With B3LYP-D4/C-PCM, we obtain for the second intermediate in the aqueous cleavage of the Si-O bond of Si(OH)3-OSi(OH)3 (a cluster model of SiO2) by HF with HCl (3 further explicit waters, etchant at 1 mol/L, its parts already together, associative path; at this point: adduct) a Si-O distance (bond to the leaving group) of 1.895 Å, a Si-F distance (new bond) of 1.689 Å and an angle between the new bond and the bond to the leaving group of 178 degrees. With B3LYP-D4/C-PCM, we obtain for the first intermediate in the aqueous cleavage of the Si-O bond of SiF3-OSi(NH2)3 (a cluster model of silicon oxynitride) by water (3 further explicit waters, in pure water, associative path; at this point: adduct) a Si-O distance (bond to the leaving group) of 1.624 Å. Calculations on the first transition state in the aqueous cleavage of the Si-O bond of Si(CH3)3-OSi(CH3)2(OSi(CH3)3) by OH⁻ (3 further explicit waters, etchant at 1 mol/L, associative path; at this point: Si-O forms) with B3LYP-D4/C-PCM yield a Si-O distance (bond to the leaving group) of 1.767 Å, a magnitude of the imaginary frequency of 56 cm-1, a Si-O distance (forming bond) of 2.189 Å and an angle between the forming bond and the bond to the leaving group of 177 degrees. With B3LYP-D4/C-PCM, we obtain for the intermediate in the aqueous cleavage of the Si-O bond of Si(OH)2-O in the ring Si(OH)2O(Si(OH)2O)2 (a cluster model of strained SiO2) by F⁻ (3 further explicit waters, etchant at 1 mol/L, associative path; at this point: adduct) a Si-O distance (bond to the leaving group) of 1.674 Å, a Si-F distance (new bond) of 1.745 Å and an angle between the new bond and the bond to the leaving group of 90 degrees. With B3LYP-D4/C-PCM, we obtain for the third intermediate in the aqueous cleavage of the Si-O bond of Si(OSiH3)2F-OSiH3 (a cluster model of SiO2) by NH3 (3 further explicit waters, etchant at 1 mol/L, associative path; at this point: adduct) a Si-O distance (bond to the leaving group) of 1.718 Å, a Si-N distance (new bond) of 1.963 Å and an angle between the new bond and the bond to the leaving group of 88 degrees. Calculations on the fourth transition state in the aqueous cleavage of the Si-O bond of SiF3-OSO2OH (a cluster model of SiO2 in sulfuric acid) by acid hydrolysis with H3O⁺ (3 further explicit waters, etchant at 1 mol/L, associative path; at this point: Si-O breaks) with B3LYP-D4/C-PCM yield a Si-O distance (bond to the leaving group) of 2.180 Å and a magnitude of the imaginary frequency of 148 cm-1. With B3LYP-D4/C-PCM, we obtain for the second transition state in the aqueous cleavage of the Si-O bond of Si(OH)3-OSiH3 (a cluster model of SiO2) by water (helped by acetic acid) (3 further explicit waters, etchant at 1 mol/L, associative path; at this point: H transfer) a Si-O distance (bond to the leaving group) of 1.749 Å and a magnitude of the imaginary frequency of 693 cm-1. Calculations on the second transition state in the aqueous cleavage of the Si-O bond of SiF3-OB(OH)3⁻ (a cluster model of borosilicate glass) by HF with H3O⁺ (3 further explicit waters, etchant at 1 mol/L, its parts already together, associative path; at this point: H transfer) with B3LYP-D4/C-PCM yield a Si-O distance (bond to the leaving group) of 1.685 Å and a magnitude of the imaginary frequency of 608 cm-1. Calculations on the third intermediate in the aqueous cleavage of the Si-O bond of SiF3-OSi(OH)3 (a cluster model of SiO2) by H3PO4 (3 further explicit waters, etchant at 1 mol/L, associative path; at this point: adduct) with B3LYP-D4/C-PCM yield a Si-O distance (bond to the leaving group) of 1.888 Å. With B3LYP-D4/C-PCM, we obtain for the second transition state in the aqueous cleavage of the Si-O bond of Si(OH)2-O in the ring Si(OH)2O(Si(OH)2O) (a cluster model of strained SiO2) by HF (3 further explicit waters, etchant at 1 mol/L, associative path; at this point: Si-O breaks and H transfer) a Si-O distance (bond to the leaving group) of 1.949 Å and a magnitude of the imaginary frequency of 396 cm-1. Calculations on the third transition state in the aqueous cleavage of the Si-O bond of Si(CH3)(OH)2-OSiH3 (a cluster model of a low-k organosilicate) by HF with HCl (3 further explicit waters, etchant at 1 mol/L, its parts already together, associative path; at this point: Si-O breaks and H transfer) with B3LYP-D4/C-PCM yield a Si-O distance (bond to the leaving group) of 2.094 Å and a magnitude of the imaginary frequency of 412 cm-1. Calculations on the 2nd TS for Si-O cleavage with H₂F₃⁻(aq) as the etching species and the Si(OH)₂F-OSi(OH)₃ cluster standing in for SiO₂ (3 further explicit waters, etchant at 1 mol/L, associative path; at this point: H transfer) with B3LYP-D4/C-PCM yield a Si-O distance (bond to the leaving group) of 1.884 Å and a magnitude of the imaginary frequency of 436 cm-1. Calculations on the product complex of the gas-phase ligand exchange Ir(acac)(cod) + Si2H6 → IrH(cod) + CH3C(O)CHC(CH3)OSiH2SiH3 (singlet; acac: acetylacetonate, cod: 1,5-cyclooctadiene) with ωB97X-D3(BJ) yield a Si-O distance (bond that the reaction forms) of 1.73 Å and a Si-O Mayer bond order (bond that the reaction forms) of 0.83. Calculations on the third intermediate in the aqueous cleavage of the Si-O bond of Si(OSiH3)3-OH (a cluster model of SiO2) by NH3 (3 further explicit waters, etchant at 1 mol/L, associative path; at this point: adduct) with B3LYP-D4/C-PCM yield a Si-O distance (bond to the leaving group) of 1.986 Å, a Si-N distance (new bond) of 1.971 Å and an angle between the new bond and the bond to the leaving group of 84 degrees. Calculations on the second transition state in the aqueous cleavage of the Si-O bond of Si(OH)2-O in the ring Si(OH)2O(Si(OH)2O)2 (a cluster model of strained SiO2) by HF (3 further explicit waters, etchant at 1 mol/L, associative path; at this point: Si-O breaks and H transfer) with B3LYP-D4/C-PCM yield a Si-O distance (bond to the leaving group) of 1.872 Å and a magnitude of the imaginary frequency of 481 cm-1. Calculations on the transition state in the aqueous cleavage of the Si-O bond of Si(CH3)3-OSiH3 (a cluster model of a low-k organosilicate) by HF with acetic acid (3 further explicit waters, etchant at 1 mol/L, its parts already together, direct path with no adduct; at this point: Si-F forms, Si-O breaks and 2 H transfers) with B3LYP-D4/C-PCM yield a Si-O distance (bond to the leaving group) of 1.821 Å, a magnitude of the imaginary frequency of 141 cm-1, a Si-F distance (forming bond) of 2.175 Å and an angle between the forming bond and the bond to the leaving group of 175 degrees.